Task: estimate the RPBE + defect scattering theory result for Fe at the Al position in RuAl (Pm3̄m, No. 221) (remark: not checked against measurements).
Answer: dρ_0/dc (c → 0) 6.02 μΩ cm per at.%

Task: estimate the LAK + defect scattering theory result for substitutional Ag in Ir (Fm3̄m, No. 225).
Answer: dρ_0/dc (c → 0) 3.57 μΩ cm per at.%